First-principles data

CuAu-ordered GaAlAs2 [P-4m2], Ba on Ga's site, an ordered alloy
functional: r²SCAN
Bader charge of the Ba atom (defect charge 0): 1.30 e
Bader charge of the Ba atom (defect charge -1): 1.29 e

hexagonal boron nitride, Ba dopant on a B site (BaB)
functional: r2SCAN+rVV10
remark: this charge state isn't settled
Bader charge of the Ba atom (defect charge +1): 1.50 e

corundum (aluminium oxide), Ba dopant on an Al site (BaAl)
functional: r²SCAN
Bader charge of the Ba atom (defect charge -1): 1.43 e

3C-SiC [F-43m], Ba on Si's site
functional: r²SCAN
Bader charge of the Ba atom (defect charge +2): 1.31 e
Bader charge of the Ba atom (defect charge +1): 1.25 e
Bader charge of the Ba atom (defect charge 0): 1.21 e
Bader charge of the Ba atom (defect charge -1): 1.17 e

alpha-SnO [P4/nmm], Ba on Sn's site
functional: r2SCAN+rVV10
Bader charge of the Ba atom (defect charge 0): 1.46 e

beta-trisilicon tetranitride, Ba dopant on a Si site (BaSi)
functional: r²SCAN
Bader charge of the Ba atom (defect charge -2): 1.39 e